First-principles data

Q: What does r²SCAN with HSE06 band edges give for AuCu on AlGaN2(0001) (remark: this method failed its lab check)?
A: The φ_Bn is 1.69 eV and the φ_Bp is 2.50 eV.

Task: estimate the r²SCAN+rVV10 with HSE06 band edges result for a Sn(110) contact on SrS₂(112) (remark: this method failed a lab check: a barrier's change between two metals on one substrate).
Answer: φ_Bn 1.28 eV and φ_Bp 1.10 eV

Q: What does r²SCAN with hybrid band edges give for a-Be₀.₅Lu₀.₅O₀.₇₆N₀.₃₃/Si (remark: a learned potential made the glass; this method failed its lab check)?
A: The conduction-band offset ΔE_c (Be₀.₅Lu₀.₅O₀.₇₆N₀.₃₃ relative to Si) is 1.691 eV and the valence-band offset ΔE_v (hole barrier) is 1.682 eV.

Q: What does r²SCAN with hybrid band edges give for a-La₀.₇Zn₀.₃O₁.₁₆N₀.₁₃/GaN (remark: a learned potential made the glass; this method failed a lab check: barrier for electrons)?
A: The conduction-band offset ΔE_c (La₀.₇Zn₀.₃O₁.₁₆N₀.₁₃ relative to GaN) is 1.162 eV.

Q: What does r²SCAN with HSE06 band edges give for the Ni₃Sn₄–SiGe(100) interface (remark: this method failed its lab check)?
A: The φ_Bn is 0.75 eV and the φ_Bp is 0.29 eV.

Task: estimate the r²SCAN with HSE06 band edges result for the CrB–ZnTe(110) interface (remark: this method failed its lab check).
Answer: φ_Bn 0.51 eV and φ_Bp 1.45 eV

Task: estimate the r²SCAN+rVV10 with HSE06 band edges result for a VN(100) contact on BAs(110) (remark: this method failed a lab check: a barrier's change between two metals on one substrate).
Answer: φ_Bn 1.59 eV and φ_Bp 0.16 eV

Task: estimate the r²SCAN+rVV10 with HSE06 band edges result for a ZrGe(001) contact on AgGaTe₂(110) (remark: this method failed a lab check: a barrier's change between two metals on one substrate).
Answer: φ_Bn 0.30 eV and φ_Bp 0.75 eV

Task: estimate the r²SCAN with HSE06 band edges result for the TiN–In₂AsP(110) interface (remark: this method failed a lab check: a barrier's change between two contacts on one III–V crystal; this method failed a lab check: a barrier's change between two nitrides or other such compounds on Si or Ge).
Answer: φ_Bn -0.15 eV and φ_Bp 0.90 eV

Q: What does r²SCAN+rVV10 with HSE06 band edges give for a NbSe₂(0001) contact on Ca₂GeO₄(101) (remark: this method failed a lab check: a barrier's change between two metals on one substrate)?
A: The φ_Bn is 4.46 eV and the φ_Bp is 0.99 eV.

Q: What does r²SCAN+rVV10 with HSE06 band edges give for a NiSb₂(010) contact on AlGaN₂(010) [wurtzite (10-10)] (remark: this method failed a lab check: a barrier's change between two metals on one substrate)?
A: The φ_Bn is 2.03 eV and the φ_Bp is 2.36 eV.

Task: estimate the r²SCAN with hybrid band edges result for amorphous Zr0.7Ti0.3O1.45N0.36 on 4H-SiC (remark: a learned potential made the glass; this method failed a lab check: barrier for electrons).
Answer: conduction-band offset ΔE_c (Zr₀.₇Ti₀.₃O₁.₄₅N₀.₃₆ relative to 4H-SiC) -0.427 eV